Calculated properties

BiRe2O6 in C2/c; HSE06+SOC; Seebeck coefficient S of the undoped material at 300 K along the principal axis of lowest conductivity: -5 μV/K; Seebeck coefficient S of the undoped material at 600 K along the principal axis of lowest conductivity: 4 μV/K; Seebeck coefficient S of the undoped material at 900 K along the principal axis of lowest conductivity: 10 μV/K
La₂AuP₂O in C2/m, No. 12; HSE06+SOC; Seebeck coefficient S of the undoped material at 300 K: -100 μV/K
PdSi₃P₂ in P1, No. 1; r2SCAN+SOC (remark: The undoped crystal's own electrons and holes change the coefficient by 10 μV/K or more up to 10¹⁸ per cm³ at 300 K, up to 10¹⁹ at 600 K and up to 10²⁰ at 900 K, and the second set's often at heavier doping and lower temperature too. Those values, of which some even have their sign reversed, hang on the gap, and on giving electrons and holes the same relaxation time. r2SCAN usually makes a gap too narrow. HSE06 gives these bands a gap of 0.35 eV); Seebeck coefficient S of the undoped material at 900 K along the principal axis of lowest conductivity: -14 μV/K
alpha-FeP4 in P21/c; r2SCAN+SOC (remark: The undoped crystal's own electrons and holes change the coefficient by 10 μV/K or more up to 10¹⁸ per cm³ at 900 K, and the second set's often at heavier doping and lower temperature too. Those values hang on the gap, and on giving electrons and holes the same relaxation time. r2SCAN usually makes a gap too narrow); intrinsic Seebeck coefficient along the direction of highest electrical conductivity at 600 K: -592 μV/K; intrinsic thermopower along the second most conductive direction at 600 K: 222 μV/K
Sr₃AlSb₃ in Cmce, No. 64; r2SCAN+SOC (remark: The undoped crystal's own electrons and holes change the coefficient by 10 μV/K or more up to 10¹⁹ per cm³ at 900 K, and the second set's often at heavier doping and lower temperature too. Those values hang on the gap, and on giving electrons and holes the same relaxation time. r2SCAN usually makes a gap too narrow. HSE06 gives these bands a gap of 0.83 eV); Seebeck tensor component S_cc at 300 K without doping: -1 μV/K
Sr₃Al₂Sn₂ in Immm, No. 71; HSE06+SOC; intrinsic S_bb(300 K): 8 μV/K
Zr₃Al₄C₆ in R-3m, No. 166; HSE06+SOC; Seebeck tensor component S_cc at 300 K without doping: -6 μV/K; Seebeck tensor component S_cc at 900 K without doping: -3 μV/K
CaAl2Si2-type BaCd2As2 in P-3m1; HSE06+SOC; thermopower S (undoped, a direction, 600 K): -530 μV/K; thermopower S (undoped, a direction, 900 K): -376 μV/K; Seebeck tensor component S_cc at 600 K without doping: 319 μV/K; Seebeck tensor component S_cc at 900 K without doping: 355 μV/K
BaSrGe in Pnma, No. 62; HSE06+SOC; intrinsic S_bb(300 K): -23 μV/K
Nb4AlC3 in P63/mmc; HSE06+SOC; Seebeck coefficient S of the undoped material at 300 K: -14 μV/K; Seebeck coefficient S of the undoped material at 600 K: -27 μV/K; Seebeck coefficient S of the undoped material at 900 K: -38 μV/K
AsTeSe₃ in P2₁/m, No. 11; r2SCAN+SOC (remark: The undoped crystal's own electrons and holes change the coefficient by 10 μV/K or more up to 10²¹ per cm³ at 300 K, up to 10²¹ at 600 K and up to 10²¹ at 900 K, and the second set's often at heavier doping and lower temperature too. Those values hang on the overlap, and on giving electrons and holes the same relaxation time. r2SCAN can close a real gap. HSE06 gives these bands no gap); intrinsic Seebeck coefficient along the direction of highest electrical conductivity at 900 K: 4 μV/K; intrinsic thermopower along the second most conductive direction at 300 K: -2 μV/K; intrinsic thermopower along the second most conductive direction at 600 K: -2 μV/K; intrinsic thermopower along the second most conductive direction at 900 K: 0 μV/K
AlSiP in R3m, No. 160; r2SCAN+SOC; thermopower S (undoped, a direction, 600 K): -387 μV/K; Seebeck tensor component S_cc at 600 K without doping: -357 μV/K